formula & symmetry & functional & result \\
\hline
orthorhombic BaTm2ZnO5 & Pnma & r2SCAN shifted to the HSE06 gap & na(589 nm) 2.02; refractive index nb at 589 nm 2.00; refractive index at 589 nm for light polarized along c 2.00 \\
monoclinic C4H12Cl3CuN2 & C2/c & r2SCAN+rVV10 & shortest N–H bond length 1.03 Å; shortest H–C bond length 1.09 Å; shortest H–Cl bond length 2.13 Å; shortest Cu–Cl bond length 2.17 Å \\
ScNbZn6 & P4/mmm & DFT (r2SCAN) & formation energy from the elements -0.22 eV/atom \\
triclinic K2VTe3 & P-1 & r2SCAN+rVV10 & me* at 4° from b 2.8 m_e; electron effective mass at 5° from [10−1] 8.2 m_e \\
La3N2Cl & P63/mmc & DFT (r2SCAN) & average atomic basin volume of lanthanum from Bader analysis 22.2 Å^3; average atomic basin volume of nitrogen from Bader analysis 16.1 Å^3; average atomic basin volume of chlorine from Bader analysis 27.5 Å^3 \\
orthorhombic Li4Ra3P4 & Immm & DFT (r2SCAN) & electron DOS mass mde 1.3 m_e; effective conduction band density of states (300 K) 3.8e+19 cm^-3; CB1–CB2 separation 0.62 eV; effective mass (holes) 0.55 m_e; density of states effective mass of holes 1.4 m_e; VB effective density of states at 300 K 4e+19 cm^-3 \\
tetragonal SrAuGa6 & P4/mmm & DFT (r2SCAN) & principal EFG component Vzz at the Sr site 1.68 ×10²¹ V/m²; Sr quadrupolar asymmetry parameter ηQ 0.00; size of the Sr NMR quadrupolar coupling CQ 12.4 MHz; frequency of the uppermost Sr NQR line 2.06 MHz \\
monoclinic Y2ScIr2 & C2/m & DFT (r2SCAN) & B0 106 GPa \\
La2Pt & C2/m & DFT (r2SCAN) & g(EF) 0.86 per eV per atom \\
orthorhombic Ta6Nb5Au & Immm & DFT (r2SCAN) & 5d-projected local density of states at the Fermi level per eV per tantalum atom 0.88; 4d-projected local density of states at the Fermi level per eV per niobium atom 0.96; 5d-projected local density of states at the Fermi level per eV per gold atom 0.17 \\
Ba2Ca2Mg15 & R-3m & DFT (r2SCAN) & 5p-projected electron count per Ba site in the occupied bands 6.0; band center ε_5p − EF of occupied Ba states -13.95 eV \\
monoclinic Sr2ScZrAs4 & P2/m & r2SCAN+rVV10 & average Bader charge of Sr 1.39 e; average Bader charge of Sc 1.68 e; average Bader charge of Zr 1.83 e; average Bader charge of As -1.57 e \\
CsMgTiI6 & C2 & r2SCAN+U+rVV10 & shortest Ti–I bond length 2.82 Å; shortest Mg–I bond length 2.89 Å; shortest Cs–I bond length 3.77 Å \\
tetragonal Rb2NiRhF6 & I4/mmm & r2SCAN+U & atomic volume 14.5 Å³ per atom \\
SrIrPd2Al4 & R-3m & DFT (r2SCAN) & reflectance at a wavelength of 450 nm 36 %; reflectance at a wavelength of 550 nm 55 %; reflectance at a wavelength of 633 nm 59 %; reflectance at a wavelength of 650 nm 60 % \\
orthorhombic Y3Zn3Ge & Imm2 & DFT (r2SCAN) & B0 72 GPa \\
tetragonal Ta3MoFe2 & P4/mmm & DFT (r2SCAN) & real part of the dielectric function at 633 nm 5.2; imaginary dielectric function ε2(633 nm) 33 \\
tetragonal Li2FeI4 & P-42m & r2SCAN+U+rVV10 & Neel temperature 1.4 K; magnetic transition temperature from mean-field theory (MFT) 2.9 K; Curie–Weiss θ -7.0 K; total magnon bandwidth W_mag 0.64 meV \\
Sc4SnC2Sb & P-6m2 & DFT (r2SCAN) & average atomic basin volume of scandium from Bader analysis 10.8 Å^3; average atomic basin volume of tin from Bader analysis 33.3 Å^3; average atomic basin volume of carbon from Bader analysis 18.4 Å^3; average atomic basin volume of antimony from Bader analysis 31.8 Å^3 \\
rhombohedral K3AuS2 & R-3c & r2SCAN+rVV10 & shortest Au–S bond length 2.31 Å; shortest K–S bond length 3.19 Å \\
C6H9N5O4 & P-1 & r2SCAN+rVV10 & B0 19 GPa \\
monoclinic Ta2NbSe4 & C2/m & DFT (r2SCAN) & plasma frequency ωp 1.76 eV; Fermi-surface rms average of vF 2.48 ×10⁵ m/s; resistivity–mean free path product (ρλ) 41.8 ×10⁻¹⁶ Ω m²; smallest principal plasma frequency 1.18 eV; max. plasma freq. 2.24 eV; ρ × λ (best axis) 27.9 ×10⁻¹⁶ Ω m² \\
monoclinic AgRhTe4 & P2/m & r2SCAN+rVV10 & σ_abs/V for a small spherical nanoparticle in water at λ = 400–700 nm 16 μm²/μm³; σ_abs/V for a small spherical nanoparticle in water at λ = 700–1350 nm 3.8 μm²/μm³ \\
orthorhombic Mg2PtAg & Pmmm & DFT (r2SCAN) & average Bader charge of Mg 1.60 e; average Bader charge of Pt -2.01 e; average Bader charge of Ag -1.19 e \\